r²SCAN run on amorphous InGaZnO4 generated with a cooling rate of 3 K/ps, O atom (bonded to 1 In, 1 Ga and 1 Zn; 3.61 Å from the defect) at an O vacancy holding one H (charge +1; as H on metal; the missing O was bonded to 3 In and 1 Zn; nearest metals Zn at 2.0 Å, In at 2.0 Å, In at 2.7 Å, In at 3.1 Å and Ga at 3.3 Å) (remark: such values missed their lab check; a learned potential made the glass) finished: C_Q(¹⁷O) = 5.38 MHz, EFG asymmetry parameter η = 0.70